Computed values

IrO2 [Pa-3], (110) surface, 8.6 Å film by r²SCAN → surface energy 2.3 J m-2
Pd [Fm-3m], (111) surface, 9.1 Å film by PET-OMAD-S (machine-learned potential) → surface energy 1.5 J m-2; vs measured: Pd (fcc, Fm-3m): mean surface energy 2.1 J/m²